Simulation summary

* bare SrO-terminated tetragonal SrTiO3(001), etch step CCl4(g) → CCl3 (on 1 Sr) + Cl (on 2 Sr), where the CCl3 is held only through its Cl, with no bond from its C to the surface (CCl4 breaking its C-Cl bond), surface area of 1.21 nm² per cell: r2SCAN+rVV10 (remark: a structure isn't fully relaxed) Bader charge of the reacting Sr at the TS 1.64 e, Bader charge of the reacting O at the TS -1.30 e, Bader charge of the reacting C at the TS 0.37 e, Bader charge of the reacting Cl at the TS -0.82 e